First-principles data

r2SCAN+rVV10 run on α-cristobalite SiO2(101) with 4.9 single silanols per nm², reaction O-SbBr2* + H2O → O-SbBr(OH)* + HBr (co-reactant's ligand exchange; following O-H* + SbBr3 → O-SbBr2* + HBr; the grafted Sb is bonded to one O of the surface), 1.63 nm² cell finished: zero-point correction to E_a from the adsorbed state = -0.13 eV, ΔE_ZPE of the TS with respect to the separated reactants = -0.01 eV, ZPE shift of the initial-state adsorption energy (before reaction) = 0.13 eV, change in zero-point energy from the separated reactants to the separated products = -0.04 eV